Mo(110) (clean surface), C atom (bonded to H and 2 N, and to 2 Mo of the surface) of intact adsorbed 1,2,4-triazole, coverage 0.89 per nm² by r2SCAN ΔSCF on r2SCAN+rVV10 geometries (remark: its lab check passed, but had no case like this) -> core-level C 1s binding energy (from the Fermi level, calibrated to one measured line) 285.81 eV
alpha-alumina (R$\bar{3}$c, #167), Ag$_{i}$ diffusion, path: the lowest for long-range travel within one plane, charge +1 by HSE (remark: a rival form or path lies close; not checked against measurements) -> migration volume (positive if pressure raises the barrier) -0.4 Å³, slope of the migration barrier with tensile biaxial strain in the (001) plane -33 meV/%, slope of the migration barrier with tensile strain under uniaxial stress along [100] (minimum over orientations) -98 meV/%, slope of the migration barrier with tensile strain under uniaxial stress along [100] (maximum over orientations) 79 meV/%
V_O in a-In-Ga-Zn-O (In:Ga:Zn = 2:1:3), 162-atom sample no. 4 by r2SCAN + transition-state theory (remark: a learned potential made the glass; not checked against measurements; corrected for the glass's own relaxation) -> log10 of the defect's diffusivity in cm²/s (charge +2, at 100 °C) -20.3, log10 of the defect's diffusivity in cm²/s (charge +2, at 200 °C) -16.1, log10 of the defect's diffusivity in cm²/s (charge +2, at 300 °C) -13.4, log10 of the defect's diffusivity in cm²/s (charge +2, at 400 °C) -11.6
HfCl$_{4}$ on alpha-cristobalite SiO$_{2}$(101) bearing 4.9 surface NH$_{2}$ groups per nm², coverage 0.61 per nm², intact by RPA@PBEsol//r2SCAN+rVV10 (remark: not checked against measurements; the surface is metastable, as it has a lower form) -> adsorption energy (negative if bound) -1.51 eV